Simulation summary

| compound | space group | case | method | remark | formation energy [eV per atom] |
|---|---|---|---|---|---|
| NaAgO | P4/nmm | 1 + 1 superlattice | MACE-MPA-0 (machine-learned potential) | - | -0.7 |
| BaSrNbTiO$_{6}$ | P4/mmm | SL with (m, n) = (2, 2) | DFT (PBE) | doubtful: it includes the strain energy of another functional's geometry | -3.0 |